First-principles data

Q: What does transition-state theory on optB88-vdW//r2SCAN+rVV10 give for the reaction Mo(C6H6)* + H2 → MoH(C6H6·H)* on amorphous Si3N4 with 4.3 NH2 and 4.3 NH per nm², carrying the product of Mo(C6H6)2 → Mo(C6H6)* + C6H6 (1.16 nm² cell, gas at 10 Pa) (remark: not checked against measurements; a lower path may exist; includes a rearrangement of the surface; its edge-sharing tetrahedra may be unusually reactive; its electronic state is in doubt; one patch of a glass that a learned potential made; the adsorbed molecule has a nearly broken bond; the precursor's own reaction is doubtful; the product can fall back, so it assumes a further step that takes 1 s; the slab has a lower form; with estimated vibrations)?
A: The base-10 logarithm of the per-site net rate in s⁻¹ at 150 °C, assuming no competing reactions is -16.5, the base-10 logarithm of the per-site net rate in s⁻¹ at 250 °C, assuming no competing reactions is -15.3, the base-10 logarithm of the per-site net rate in s⁻¹ at 350 °C, assuming no competing reactions is -14.5 and the base-10 logarithm of the per-site net rate in s⁻¹ at 450 °C, assuming no competing reactions is -13.9.

Q: What does transition-state theory on r2SCAN+rVV10 give for the reaction [C4H9S]* + HfCp(OMe)3 → OMe* + [C4H9S]Hf(C5H5)(OMe)2 (HfCp(OMe)3 = (cyclopentadienyl)trimethoxohafnium) at a full inhibitor layer of butanethiol (bound by BuSH → C4H9S* + ½ H2; 5.7 per nm²) on bare (0001) face of ruthenium (1.57 nm² cell, gas at 10 Pa) (remark: not checked against measurements; from a constrained structure, not a true saddle; the final products' energy is unknown; with estimated vibrations)?
A: The base-10 logarithm of the per-site net rate in s⁻¹ at 150 °C, assuming no competing reactions is -73.6, the base-10 logarithm of the per-site net rate in s⁻¹ at 250 °C, assuming no competing reactions is -60.8 and the base-10 logarithm of the per-site net rate in s⁻¹ at 350 °C, assuming no competing reactions is -52.0.

Task: estimate the transition-state theory on HSE06-D3(BJ)//r2SCAN+rVV10 result for the reaction O-[C3H9Si]* + HfCp2Cl2 → O-Hf(C5H5)2Cl* + [C3H9Si]Cl (HfCp2Cl2 = dichlorobis(cyclopentadienyl)hafnium) at a full inhibitor layer of (dimethylamino)trimethylsilane (bound by SiMe3(NMe2) + H* → SiC3H9* + C2H7N; 2.8 per nm²) on a-SiO₂ with a surface OH coverage of 4.1 per nm² (1.45 nm² cell, gas at 10 Pa) (remark: not checked against measurements; a higher saddle may lie on the way; one patch of a glass that a learned potential made; the slab has a lower form; with estimated vibrations).
Answer: base-10 logarithm of the per-site net rate in s⁻¹ at 150 °C, assuming no competing reactions -29.3, base-10 logarithm of the per-site net rate in s⁻¹ at 250 °C, assuming no competing reactions -24.3 and base-10 logarithm of the per-site net rate in s⁻¹ at 350 °C, assuming no competing reactions -20.9

Task: estimate the transition-state theory on r2SCAN+rVV10 result for the reaction O-H* + Ru(tmm)(CO)3 → O-Ru(CO)3(tmm·H)* (Ru(tmm)(CO)3 = tricarbonyl(trimethylenemethane)ruthenium) at a full inhibitor layer of trimethoxy(propyl)silane (bound by Si(nPr)(OMe)3 + H* → SiC5H13O2* + CH4O; 2.0 per nm²) on amorphous WO₃, OH coverage 4.1 nm⁻² (native WOx model) (1.46 nm² cell, gas at 10 Pa) (remark: not checked against measurements; a structure isn't fully relaxed; an upper limit; from a constrained structure, not a true saddle; one patch of a glass that a learned potential made; other bonds change too; the final products' energy is unknown; the true top may be higher; with estimated vibrations).
Answer: base-10 logarithm of the per-site net rate in s⁻¹ at 150 °C, assuming no competing reactions -10.8, base-10 logarithm of the per-site net rate in s⁻¹ at 250 °C, assuming no competing reactions -8.8 and base-10 logarithm of the per-site net rate in s⁻¹ at 350 °C, assuming no competing reactions -7.5

Q: What does transition-state theory on HSE06-D3(BJ)//r2SCAN+rVV10 give for the reaction Ru(tmm)(CO)3 → Ru(tmm)(CO)2* + CO (Ru(tmm)(CO)3 = tricarbonyl(trimethylenemethane)ruthenium) on a-HfO₂ with a surface OH coverage of 6.7 per nm² (1.19 nm² cell, gas at 10 Pa) (remark: r2SCAN+rVV10 missed its lab check on sticking probabilities; one patch of a glass that a learned potential made; with estimated vibrations)?
A: The base-10 logarithm of the per-site net rate in s⁻¹ at 150 °C, assuming no competing reactions is -9.7, the base-10 logarithm of the per-site net rate in s⁻¹ at 250 °C, assuming no competing reactions is -7.9, the base-10 logarithm of the per-site net rate in s⁻¹ at 350 °C, assuming no competing reactions is -6.7 and the base-10 logarithm of the per-site net rate in s⁻¹ at 450 °C, assuming no competing reactions is -5.8.

Q: What does transition-state theory on optB88-vdW//r2SCAN+rVV10 give for the reaction Ru(C6H6)(chd) → C12H13Ru* + H* (by C-H scission; Ru(C6H6)(chd) = (benzene)(1,3-cyclohexadiene)ruthenium) on bare (110) face of tungsten (1.13 nm² cell, gas at 10 Pa) (remark: r2SCAN+rVV10 missed its lab check on sticking probabilities; crowded by its periodic images; the adsorbed molecule has a nearly broken bond)?
A: The base-10 logarithm of the per-site net rate in s⁻¹ at 150 °C, assuming no competing reactions is -0.6, the base-10 logarithm of the per-site net rate in s⁻¹ at 250 °C, assuming no competing reactions is 2.0, the base-10 logarithm of the per-site net rate in s⁻¹ at 350 °C, assuming no competing reactions is 3.6 and the base-10 logarithm of the per-site net rate in s⁻¹ at 450 °C, assuming no competing reactions is 4.0.

Q: What does transition-state theory on rev-vdW-DF2//r2SCAN+rVV10 give for the reaction HfCp(NMe2)3 → Hf(NMe2)3* + C5H5* (HfCp(NMe2)3 = (cyclopentadienyl)tris(dimethylamido)hafnium) on bare (110) face of molybdenum (1.12 nm² cell, gas at 10 Pa) (remark: this method missed its lab check on sticking probabilities; a higher saddle may lie on the way; crowded by its periodic images; the saddle covers only part of the step; with estimated vibrations)?
A: The base-10 logarithm of the per-site net rate in s⁻¹ at 150 °C, assuming no competing reactions is 3.7, the base-10 logarithm of the per-site net rate in s⁻¹ at 250 °C, assuming no competing reactions is 4.1, the base-10 logarithm of the per-site net rate in s⁻¹ at 350 °C, assuming no competing reactions is 4.0 and the base-10 logarithm of the per-site net rate in s⁻¹ at 450 °C, assuming no competing reactions is 3.9.

Task: estimate the transition-state theory on r2SCAN+rVV10 result for the reaction SiMe3(OMe) → C4H11OSi* + H* (by C-H scission, on the surface's metal atoms; SiMe3(OMe) = methoxytrimethylsilane) on bare TiN(100) (1.16 nm² cell, gas at 10 Pa) (remark: this method missed its lab check on sticking probabilities; assumes that the H is carried off; with estimated vibrations).
Answer: base-10 logarithm of the per-site net rate in s⁻¹ at 150 °C, assuming no competing reactions -7.2, base-10 logarithm of the per-site net rate in s⁻¹ at 250 °C, assuming no competing reactions -6.2, base-10 logarithm of the per-site net rate in s⁻¹ at 350 °C, assuming no competing reactions -5.5 and base-10 logarithm of the per-site net rate in s⁻¹ at 450 °C, assuming no competing reactions -4.9

Task: estimate the transition-state theory on optB88-vdW//r2SCAN+rVV10 result for the reaction Mo(cht)(CO)3 → Mo(cht)(CO)2* + CO (Mo(cht)(CO)3 = tricarbonyl(cycloheptatriene)molybdenum) at a full inhibitor layer of ethanol (bound by EtOH + OH* → C2H5O* + H2O; 5.4 per nm²) on a-Al₂O₃ with a surface OH coverage of 7.2 per nm² (1.11 nm² cell, gas at 10 Pa) (remark: not checked against measurements; from a constrained structure, not a true saddle; one patch of a glass that a learned potential made; the final products' energy is unknown; the slab has a lower form; with estimated vibrations).
Answer: base-10 logarithm of the per-site net rate in s⁻¹ at 150 °C, assuming no competing reactions -57.3, base-10 logarithm of the per-site net rate in s⁻¹ at 250 °C, assuming no competing reactions -46.8 and base-10 logarithm of the per-site net rate in s⁻¹ at 350 °C, assuming no competing reactions -39.6

Q: What does transition-state theory on r2SCAN+rVV10 give for the reaction Ru(tmm)(CO)3 → C7H5O3Ru* + H* (by C-H scission; Ru(tmm)(CO)3 = tricarbonyl(trimethylenemethane)ruthenium) at a full inhibitor layer of acetylacetone (enol) (bound by Hacac → C5H7O2* + ½ H2; 2.7 per nm²), less one molecule per cell, on bare Co(0001) (1.47 nm² cell, gas at 10 Pa) (remark: not checked against measurements; an unconfirmed saddle; assumes that the H is carried off; no path to this product was searched; the inhibitors move aside, over an unknown barrier; with estimated vibrations)?
A: The base-10 logarithm of the per-site net rate in s⁻¹ at 150 °C, assuming no competing reactions is 4.2, the base-10 logarithm of the per-site net rate in s⁻¹ at 250 °C, assuming no competing reactions is 4.2 and the base-10 logarithm of the per-site net rate in s⁻¹ at 350 °C, assuming no competing reactions is 4.1.

Q: What does transition-state theory on rev-vdW-DF2//r2SCAN+rVV10 give for the reaction O-H* + Ru(tmm)(CO)3 → O-Ru(CO)3(tmm·H)* (Ru(tmm)(CO)3 = tricarbonyl(trimethylenemethane)ruthenium) at a full inhibitor layer of trimethoxy(propyl)silane (bound by Si(nPr)(OMe)3 + H* → SiC5H13O2* + CH4O; 1.6 per nm²), less one molecule per cell, on amorphous Ta2O5 with 4.7 OH per nm² (1.27 nm² cell, gas at 10 Pa) (remark: not checked against measurements; one patch of a glass that a learned potential made; the product can fall back, so it assumes a further step that takes 1 s; the slab has a lower form; with estimated vibrations)?
A: The base-10 logarithm of the per-site net rate in s⁻¹ at 150 °C, assuming no competing reactions is -7.2, the base-10 logarithm of the per-site net rate in s⁻¹ at 250 °C, assuming no competing reactions is -7.5 and the base-10 logarithm of the per-site net rate in s⁻¹ at 350 °C, assuming no competing reactions is -8.5.